compound & method & shortest O-Cu distance (adsorbate O, surface Cu) [Å] & shortest N-Cu distance (adsorbate N, surface Cu) [Å] & adsorbate O–C bond length [Å] & adsorbate C–H bond length [Å] & adsorbate C–N bond length [Å] \\
\hline
OCHNCHO adsorbed on Cu(111) & rev-vdW-DF2 & 2.10 & 1.99 & 1.24 & 1.11 & 1.35 \\